Computed values

crystal	symmetry	system	theory	remark	result
cubic aluminium	Fm-3m, no. 225	suspended (111)-oriented film, 0.69 nm in thickness,, thickness: 3 atomic layers, top-side adsorbate: ordered N at 7.3 atoms/nm², temperature: 300 K, transport direction: [10-1]	RPBE on rescaled r2SCAN geometries	not checked against measurements	ballistic conductance normalised to width 7.41 G₀/nm; Sharvin conductance per unit area 0.816 ×10¹⁵ S/m²; ballistic conductance per unit area relative to bulk 0.566; σ/σ_bulk in the constant relaxation time approximation with τ = τ_bulk 0.348; ballistic conductance normalized to the clean-film value in the same crystallographic direction 0.692
cubic magnesium monoxide	Fm-3m, no. 225	Nb(Mg), q = +3, without phonon-carrier scattering	PBEsol (partly with r2SCAN force constants) + T-matrix and Boltzmann transport	the same calculation in r2SCAN missed its lab check on dopants that give free carriers; the defect's scattering is probably a little low	κL at 300 K with 1 × 10¹⁷ defects/cm³ 54.2 W/mK; 300 K lattice thermal conductivity at a defect density of 1E18 cm-3 53.9 W/mK; lattice thermal conductivity κl (300 K, 1e19 defects/cm³) 51.0 W/mK; kph (300 K, defect conc. 1e20 cm⁻³) 36.5 W/mK; lattice thermal conductivity κL (300 K, 1e21 defects/cm³) 16.1 W/mK
cubic rhodium aluminide	Pm-3m, no. 221	Ti_Rh at the (110) APB, 1/2[1-11] translation, with the structure then moved off ideal parallel to the fault plane	RPBE on r2SCAN geometries	not checked against measurements; the guest's magnetic state differs between sites	segregation energy at the site closest to the fault plane (negative = bound) -0.736 eV
SiH(CH3)3 + AlH3 → SiH2(CH3)2 + AlH2(CH3) (gas-phase ligand exchange)	-	-	ωB97M-V//ωB97X-D3(BJ)	not checked against measurements	298 K activation enthalpy for the singlet channel measured from the separated-reactant asymptote 79.4 kJ/mol
(Ca, W) co-doped monoclinic Hf0.5Zr0.5O2 (P21/c) with 6.25% Ca and 6.25% W on the cation sites	-	stress-free, Hf14Zr14Ca2W2O64 SQS supercell, one configuration	HSE06 on r2SCAN+rVV10 geometries	not checked against measurements	highest occupied state relative to that of the ferroelectric Pca2_1 phase (anion alignment) 0.01 eV; CBO with respect to the polar Pca21 phase, aligned at the anions -0.10 eV
cubic copper	Fm-3m, no. 225	Ag_Cu + N_i defect complex, cell with 108 lattice sites, defect–defect distance 4.03 Å, 1 bridging host atom, N 6-fold coordinated to Cu	RPBE on rescaled r2SCAN geometries	not checked against measurements	binding energy Eb (positive values indicate an attractive interaction) 0.012 eV
clean RuAl(110) surface	-	surface Al atom (bonded to 6 Ru and Al, and to O of the adsorbate; 0.2 Å above the adsorbate-free surface's top heavy atom) beside reacted RuO4 (split into O2Ru (on Al and Ru) and 2 × O (on Al and Ru)), adsorption density 1.00 nm⁻²	r2SCAN ΔSCF on r2SCAN+rVV10 geometries	its lab check passed, but had no case like this; its calibration, in a metal, may not carry over; other products may be lower	Al 2p3/2 binding energy (referenced to the Fermi level, calibrated to one measured line) 72.11 eV
amorphous InGaZnO4 with a low mass density of 5.24 g cm⁻³	-	O atom (bonded to 1 In and 2 Ga; 2.48 Å from the defect) at interstitial H (charge -1; as H on metal; nearest metals Ga at 1.6 Å, Ga at 1.8 Å, Ga at 2.6 Å, Zn at 2.7 Å and Zn at 3.4 Å)	DFT (r2SCAN)	such values missed their lab check; a learned potential made the glass; usually not the lowest form at this charge	¹⁷O QCC (C_Q) 5.23 MHz; asymmetry ηQ of the quadrupole coupling tensor 0.26
thermal Ru ALD on Ru(0001) using sequential pulses of (ethylbenzene)(1,3-butadiene)Ru(0), O2 and NH3	-	doses: 10 Pa for 2 s then 100 Pa for 10 s then 100 Pa for 10 s, with 5 s purges, PhEt: ethylbenzene	a mean-field microkinetic model on r2SCAN+rVV10//rev-vdW-DF2 (worse than guessing on published processes)	this model missed its lab check; the precursor already loosens a ligand as it lands; the model has no sink for the precursor's carbon, so any that stays limits growth; no sign that the precursor is stable	upper temperature limit of the ALD window (scanned from 50 to 400 °C) 400 °C
the reaction Hf(HN(CH3)2)(N(CH3)2)(NH)* → Hf(N(CH3)2)(NH)* + HN(CH3)2* on Hf/N-terminated HfN(100)	-	-	harmonic transition-state theory on optB88-vdW//rev-vdW-DF2	the same calculation in rev-vdW-DF2 missed its lab check on barriers; the program warned about an electronic state	log10 of the rate constant of the forward reaction in s⁻¹ at 200 °C 5.4; log10 of the rate constant of the forward reaction in s⁻¹ at 300 °C 6.8; log10 of the rate constant of the forward reaction in s⁻¹ at 400 °C 7.8; log10 of the reverse reaction rate per site in s⁻¹ at unit coverages and 300 °C 6.2
polar orthorhombic (Pca21) ZrO2 with V on 12.5% of the cation sites and compensating vacancies on 3.12% of the cation sites	-	stress-free, one quasi-random Zr27V4O64 cell, uniform polarization reversal with the polar and spacer layers swapping roles	DFT (r2SCAN)	not checked against measurements	energy barrier to polarisation reversal, ΔEb 41.1 meV per formula unit; energy of the switched state relative to the initial state, with the dopant sites unchanged 27.6 meV per formula unit; ½ΔP on switching, c-axis component 38.8 μC cm⁻²
amorphous In-Ga-Zn oxide (In:Ga:Zn = 5:1:3)	-	In atom (with a share of the trapped electrons; neighbours O at 2.20, 2.21, 2.23 and 2.23 Å; nearest metal In at 2.99 Å; 1.8 Å from the defect) at an O vacancy (charge 0; the missing O was bonded to 4 In; nearest metals In at 1.8 Å, In at 2.2 Å, In at 2.3 Å, In at 2.5 Å and In at 3.7 Å)	r2SCAN ΔSCF	not checked against measurements; a learned potential made the glass	XPS chemical shift ΔEb of the In 3d level relative to its mean in the defect-free film -0.49 eV
CuAl2	I4/mcm	Mo-O pair (Mo on Al's site and interstitial O), θ phase structure, 96-site supercell	PBEsol on rescaled r2SCAN geometries	not checked against measurements; the interaction reaches far, so further shells and periodic images may matter	binding energy of the lowest-energy configuration found (positive = attractive) 0.192 eV
a-Al2O3/a-InGaZnO4 stack	-	O atom (bonded to 3 Al at 1.77 to 1.80 Å; 2.7 Å from the defect's centre; 1.5 Å into the amorphous Al2O3 from the interface) at an O vacancy with added N (charge +1; 0.1 Å into the amorphous InGaZnO4 from the interface) in a stack	PBEsol ΔSCF on HSE06 geometries	atoms' shifts narrowly missed their lab check; one small model of the interface; includes a wider rearrangement of the stack; the band offset between the layers probably has the wrong sign	O 1s binding energy shift relative to the average inside the defect-free amorphous InGaZnO4 1.72 eV; initial-state term of the O 1s XPS chemical shift, measured from the mean peak position within the amorphous InGaZnO4 layer of the model without the defect 0.33 eV; core-hole screening part of the oxygen 1s XPS peak shift from the mean position inside the defect-free amorphous InGaZnO4 layer 1.39 eV
amorphous Al2O3 bearing 7.2 OH groups per square nanometer	-	surface O atom (bonded to H and 2 Al; accepting an H bond from O, donating an H bond to F; 2.4 Å below the adsorbate-free surface's top heavy atom) beside reacted MoF6 (split into F5MoO (with O from the slab, with no bond to the surface) and F (on Al)), adsorption density 0.90 nm⁻²	r2SCAN ΔSCF on r2SCAN+rVV10 geometries	its lab check passed, but had no case like this; one small patch, and a learned potential made the glass; the surface is metastable, as it has a lower form; includes a rearrangement of the slab; other products may be lower	O 1s core-level binding energy (CLBE, from the surface's pre-adsorption vacuum level, aligned to one measured peak) 538.61 eV; ΔBE(O 1s) vs. the substrate peak 2.58 eV; O 1s XPS shift due to initial-state effects, measured from the substrate's own peak 2.06 eV; O 1s final-state shift vs. the substrate line 0.52 eV
bare (010) surface of NiSi (space group Pnma, b < a and b < c)	-	F atom (bonded to Si of the surface; one of 2 alike) of reacted XeF2 (split into Xe (on Ni) and 2 × F (on Si)), adsorption density 0.89 nm⁻²	r2SCAN on r2SCAN+rVV10 geometries	the thin slab distorts; the surface is metastable, as it has a lower form; other products may be lower	atoms-in-molecules (AIM) charge on F in the ground state -0.87 e; Bader atomic charge q(F) in the core-hole final state, hole charge counted -0.08 e; adsorbate Bader electron gain in the core-hole state (overstates charge transfer) 0.26
an isolated pair of neutral Cr and Ni atoms	-	lowest electronic state found, spin-unrestricted	scalar-relativistic ωB97M-V	unlike r2SCAN's	2M_S at R = 0.9 Å 2; 2M_S at R = 1.2 Å 2; 2M_S at R = 2 Å 6
amorphous Si3N4 surface with 4.3 NH2 and 4.3 NH groups per nm²	-	C atom (in C6H10; bonded to 2 H and 2 C; one of 2 alike) of reacted 3-hexyne (inserted into a surface Si-N bond), adsorption density 0.86 nm⁻²	HSE06 ΔSCF on r2SCAN+rVV10 geometries	not checked against measurements; one small patch, and a learned potential made the glass; the surface is metastable, as it has a lower form; other products may be lower	core-level C 1s binding-energy shift (relative to C bonded to 2 H and 2 C in gaseous hexyne) -2.21 eV
Si_3≡Si• + H near the Si2N2O/Si(001) interface	-	1.0 angstroms inside the silicon from interface 2	DFT (r2SCAN)	one site in one model; a lower structure may be missing; the same calculation in HSE06 missed its lab check	binding energy referenced to interstitial hydrogen 8.4 Å inside the silicon (positive when bound, Fermi level at the silicon valence band edge) 1.99 eV; Eb (relative to H_i at 8.4 Å depth in Si, EF = EV + Eg/2 of Si, positive if bound) 2.37 eV; E_bind w.r.t. interstitial H lying 8.4 Å into the Si (εF = E_CBM of Si, positive if exothermic) 2.34 eV
fcc Cu(111) / D513 Cu2Al3(11-20) junction	-	layers listed bottom to top, 20:3 commensurate supercell, up to 1.6% strain, close-packed directions misaligned by 13° between successive crystals	DFT (r2SCAN)	an idealized interface	interface plane spacing, Cu (lower) / Cu2Al3 (upper) 2.12 angstrom; shortest interfacial Cu–Al bond length, lower Cu to upper Cu2Al3 2.36 angstrom; shortest Cu-Cu distance (between the lower Cu and the upper Cu2Al3) 2.41 Å
planar-constrained hexagonal h-GaN with 16.7% of the cations replaced by Ca and 16.7% by Ti	-	stress-free, Ga32Ca8Ti8N48 SQS supercell, one configuration	DFT (r2SCAN)	not checked against measurements	lattice parameter a 3.453 angstrom; c-axis length 4.634 angstrom
one Mg atom on free-standing monolayer 1T-SnS2 with two S vacancies, one in each face and as close as they can be	-	-	HSE06+rVV10 on r2SCAN+rVV10 geometries	the same calculation in r2SCAN+rVV10 missed its lab check	adsorption energy at the most stable site, relative to the isolated atom (positive = bound) 3.74 eV; lowest-energy-site energy with respect to an adatom on the pristine monolayer -1.57 eV
a-Al2O3/a-InGa3Zn2O8 interface with a nearby oxygen vacancy	-	site with 2 Al and 1 Ga neighbors in amorphous Al2O3, 1.2 Å away from interface 1	DFT (r2SCAN)	one site in one model; shallow levels aren't counted; a nearby site is lower; a lower state of another sort isn't counted; includes a wider rearrangement of the stack; a lower structure may be missing	Fermi-level-independent charge state in the band gap of amorphous InGa3Zn2O8 2 e
Al2O3-capped RuAl(110) in the CsCl structure, thin cap generated by melt-quench	-	areal atomic density of layer 50 nm⁻², 2 samples averaged, 101 Å² periodic surface cell	r2SCAN + Boltzmann transport	this method missed its lab check on pure metals; a learned potential made the layer	drift-momentum loss fraction 1 − p on electron scattering (specular = 0) 0.657; ⟨Δρ·d⟩ per surface, average over current directions, thick film 7.16 μΩ cm nm; (ρ_film − ρ0)·t/2 for a thick film with two identical surfaces, j ∥ [001] 3.46 μΩ cm nm; (ρ_film − ρ0)·t/2 for a thick film with two identical surfaces, j ∥ [1-10] 10.87 μΩ cm nm